Calculated properties

AlNZr3 (010) surface (space group Cmcm); the study of adsorption in HSE06 (starting from r²SCAN's structures); adsorption energy of H by HSE06: -0.644 eV
La6P2SSe3 (100) surface (space group C2/m); the study of adsorption in HSE06 (starting from r²SCAN's structures); adsorption energy of H by HSE06: 0.01 eV
BRe4Zr9 (10-10) surface (space group P6_3/mmc); the study of adsorption in HSE06 (starting from r²SCAN's structures) (remark: on one of two sides that nearly tie); adsorption energy of H by HSE06: -1.397 eV
AlCdSSb (11-20) surface (space group R3m); the study of adsorption in HSE06 (starting from r²SCAN's structures); adsorption energy of H by HSE06: 0.52 eV